At the rMS-RPBEl level, monoclinic ZrHf2S2TeSe3 (Cm, monoclinic) (remark: doubtful: it includes the strain energy of another functional's geometry) shows an energy of mixing from Hf2ZrS2Se4 and Hf2ZrS2Te4 in the C2/m structure of -0.605 meV/atom.

According to PET-MAD-S 1.6 (machine-learned potential), tetragonal hafnium niobium carbide (Hf3NbC4) (P4/mmm, tetragonal) has a lowest optical phonon at the zone centre (negative if imaginary) of 101.4 cm⁻¹.

According to optB88-vdW, rhombohedral lithium calcium arsenide (Li4CaAs2) (R-3m, rhombohedral) has a formation energy of -0.96 eV per atom.

At the PET-OMat-S (machine-learned potential) level, tetragonal Co2CaBP (I4mm, tetragonal) shows a bulk modulus of 93 GPa.

At the DD-RSH-CAM level, orthorhombic ordered Cd0.75Hg0.25Te (Pmm2, orthorhombic) shows a calculated band gap of 1.21 eV. When Cd0.75Hg0.25Te (alloy, F-43m) is measured, the optical gap is 1.15 eV (film, electrodeposited as x = 0.72, annealed at 300 C with Hg loss, optical absorption).

At the AM05 level, tetragonal aluminum monoxycarbide (Al2CO) (I-42d, tetragonal) shows a formation energy of -1.15 eV per atom.

At the PBEsol level, tetragonal In4PAsBi2 (P-42m, tetragonal) shows a shear modulus (Hill average) of 18.57 GPa, a Young's modulus (Hill average) of 49.07 GPa, an elastic constant C11 of 62.96 GPa, an elastic constant C12 of 37.47 GPa, an elastic constant C13 of 36.70 GPa and an elastic constant C33 of 64.37 GPa.

According to r2SCAN+D3(BJ), trigonal Ta2CaSr2BaO9 (P-3m1, trigonal) has a hole mass (harmonic mean over directions) of 1.406 m_e and a highest zone-centre vibration of the computed cell of 868.4 cm⁻¹.

At the CHGNet 0.3.0 (machine-learned potential) level, 1:2 ordered perovskite barium calcium tantalate (shear strain of +3% between the [1-100] and [11-20] directions) shows an energy relative to the unstrained cell of 2.250 meV/atom and a shear stress of 1.597 GPa.

At the SOGGA11 level, tetragonal Mg-Pt-Pd compound MgPtPd2 (P4/mmm, tetragonal) shows an elastic constant C33 of 191.0 GPa, an elastic constant C44 of 76.26 GPa, a Drude plasma energy (mean over directions) of 5.944 eV, a Drude plasma energy (in the basal plane) of 5.670 eV, a Drude plasma energy (along c) of 6.459 eV and a resistivity times mean free path, ρλ (mean over directions) of 7.166 10⁻¹⁶ Ω m².

At the r2SCAN level, rock-salt strontium polonide shows a static dielectric constant of 11.3.

According to LDA, SnPbS4 (P3m1) (1 + 1 superlattice) has a calculated band gap of 0.47 eV.

According to vdW-DF3-opt2, AgCd2InSe4 (I-42m) (remark: doubtful: the gap is so narrow that the bands may be crossed or inverted) has a calculated smallest direct gap of 0.054 eV.

At the SevenNet-0 (machine-learned potential) level, rhombohedral scandium cadmium bismuth oxide (ScCd2BiO6) (R3, rhombohedral) shows an elastic constant C44 of 55.14 GPa, a Poisson's ratio (Hill average) of 0.325, a longitudinal speed of sound in a polycrystal of 5.345 km/s, a transverse speed of sound in a polycrystal of 2.722 km/s and an elastic Debye temperature of 381.4 K.

According to PBEsol, orthorhombic Mo-Pt compound MoPt2 (Immm, orthorhombic) ([100] axis strained by -1.5%, remaining dimensions unchanged) has a lowest optical phonon at the zone centre (negative if imaginary) of 113.9 cm⁻¹.

According to r2SCAN, rhombohedral strontium vanadium fluoride (SrVF6) (R-3m, rhombohedral) ((11-20) plane strained biaxially by -1%) has a volume of 12.6 Å³ per atom.